First-principles data

Compound & Symmetry & System & Functional & Remark & Surface energy γ [J m-2] \\
\hline
intermetallic Hf$_2$Au$_3$(100) slab & P4/nmm, tetragonal & 7.0 Å thick layer & rev-vdW-DF2 & doubtful: it includes the strain energy of another functional's geometry & 2.20 \\
ruthenium zinc oxide (Ru$_2$ZnO$_6$) & P4$_2$/mnm, tetragonal & (100) face, 9.1 Å thick layer & MACE-MPA-0 (machine-learned potential) & - & 0.72 \\
VAu & P21/m & (010) surface, 5.5 Å film & GGA-PBEsol & - & 1.52 \\
intermetallic Ti$_2$MoPd(110) slab & Fm$\bar{3}$m, cubic & 8.8 Å thick layer & GGA-PBEsol & - & 2.41 \\
tantalum ruthenium germanide (TaRuGe) & P$\bar{6}$m2, hexagonal & (11$\bar{2}$0) face, 8.5 Å thick layer & r2SCAN+rVV10 & doubtful: it includes the strain energy of another functional's geometry & 2.70 \\
PbO$_2$ (lead(IV) oxide) & I4/m, tetragonal & (100) face, 11.2 Å thick layer & GGA-PBEsol & - & 0.55 \\
CoPdSi & P4/nmm & (100) surface, 3.5 Å film & r²SCAN & - & 1.91 \\
Mg2Ga2Al3 & C2/m & (100) surface, 9.4 Å film & r²SCAN & - & 0.74 \\
CsYCdBr6 & P312 & (11-20) surface, 14.3 Å film & PET-OMAD-S (machine-learned potential) & - & 0.14 \\
intermetallic Pd$_2$AuCuSn$_4$(11$\bar{2}$0) slab & P$\bar{3}$m1, trigonal & 10.3 Å thick layer & HSEsol & doubtful: it includes the strain energy of another functional's geometry & 1.06 \\
La6Al7 & R-3m & (10-11) surface, 14.9 Å film & GGA-PBEsol & - & 1.12 \\
In2GeTe & I-42d & (110) surface, 9.0 Å film & r2SCAN+D3(BJ)-ATM+SOC & - & 0.53 \\
intermetallic ZrTiAg(101) slab & P4/nmm, tetragonal & 9.7 Å thick layer & r²SCAN & - & 1.87 \\
PdAu2In & I-4m2 & (100) surface, 6.2 Å film & r²SCAN & - & 1.07 \\
Ti5Ni6Al & Immm & (001) surface, 17.9 Å film & GGA-PBEsol & - & 2.13 \\
Ti2PtNi2 & P4/mbm & (100) surface, 6.7 Å film & LDA & doubtful: it includes the strain energy of another functional's geometry & 2.89 \\
intermetallic ScTaRuFe(110) slab & F$\bar{4}$3m, cubic & 8.7 Å thick layer & r²SCAN & - & 2.50 \\
intermetallic Nb$_3$Cr(110) slab & Fm$\bar{3}$m, cubic & 6.7 Å thick layer & MACE-MPA-0 (machine-learned potential) & - & 2.13 \\
intermetallic HfTiNbSn(110) slab & P4mm, tetragonal & 9.9 Å thick layer & r²SCAN & - & 1.63 \\
ZrTiNi2Ge2 & R3m & (11-20) surface, 4.0 Å film & r²SCAN & - & 2.12 \\
intermetallic CaPtAuAl$_2$(100) slab & P4/nmm, tetragonal & 6.4 Å thick layer & HSE & doubtful: it includes the strain energy of another functional's geometry & 1.06 \\
manganese rhodium telluride (MnRhTe) & F$\bar{4}$3m, cubic & (110) face, 10.7 Å thick layer & WC & doubtful: it includes the strain energy of another functional's geometry & 1.14 \\
intermetallic Ru$_7$Co(11$\bar{2}$0) slab & P$\bar{6}$m2, hexagonal & 5.4 Å thick layer & MACE-MPA-0 (machine-learned potential) & - & 2.96 \\
titanium manganese oxide (TiMn$_2$O$_6$) & P$\bar{3}$1m, trigonal & (10$\bar{1}$0) face, 16.5 Å thick layer & PBEsol+U & not the ground state; doubtful: it includes the strain energy of another functional's geometry & 2.25 \\